First-principles data

monoclinic K2TiSe2S in #15
functional: r²SCAN+rVV10
magnetic moment: 0.00 μ_B/atom

tetragonal MgPdAg2 in #123
functional: r2SCAN meta-GGA
magnetic moment: 0.00 μ_B/atom

Na5SbF4 in P-3m1
functional: r²SCAN+rVV10
magnetic moment: 0.00 μ_B/atom

hexagonal Nb2BSb in #194
functional: r2SCAN meta-GGA
magnetic moment: 0.00 μ_B/atom

rhombohedral CoSc3O6 in #146
functional: r²SCAN+rVV10
magnetic moment: 0.00 μ_B/atom

hexagonal LaTl2 in #191
functional: r2SCAN meta-GGA
magnetic moment: 0.00 μ_B/atom

HfAl7 in P4/mmm
functional: r²SCAN+rVV10
magnetic moment: 0.00 μ_B/atom

cubic Cd4B6O12S in #217
functional: r2SCAN meta-GGA
magnetic moment: 0.00 μ_B/atom

tetragonal ThHfSn in #139
functional: DFT (PBE)
magnetic moment: 0.00 μ_B/atom

ZrBi2 in I4/mcm
functional: r2SCAN meta-GGA
magnetic moment: 0.00 μ_B/atom

trigonal RbInW2O8 in #164
functional: r2SCAN meta-GGA
magnetic moment: 0.00 μ_B/atom

cubic CsTaF6 in #205
functional: r2SCAN meta-GGA
magnetic moment: 0.00 μ_B/atom

monoclinic Lu2C2IBr in #8
functional: r²SCAN+rVV10
magnetic moment: 0.00 μ_B/atom

RbCu4PoS2 in P4mm
functional: r2SCAN meta-GGA
magnetic moment: 0.00 μ_B/atom

monoclinic Ti3Se2S4 in #12
functional: r2SCAN meta-GGA
magnetic moment: 0.00 μ_B/atom

tetragonal CaNi2Ge2 in #139
functional: r2SCAN meta-GGA
magnetic moment: 0.00 μ_B/atom